DFT results

Calculations on S-doped AlN (P63mc, 1.39% of N sites substituted, 6.7×10²⁰ cm⁻³) (periodic charge-neutral dopants, lattice of the undoped crystal from r2SCAN, site point group m, no spin-orbit coupling) with LAK on r²SCAN geometries (remark: not checked against measurements) yield a CBM weight on S of 0.5 % and an exchange splitting of the conduction band minimum (minority minus majority spin) of -0.116 eV.